Calculated properties

At the rev-vdW-DF2 level, NH$_3$ adsorbed on Ru(0001) already carrying 7.9 O adatoms per square nanometre (cell cross-section 1.02 nm^2) shows a shortest interfacial N–Ru bond, adsorbate N to surface Ru of 2.19 Å and a nitrogen–hydrogen bond length in the adsorbate of 1.03 Å.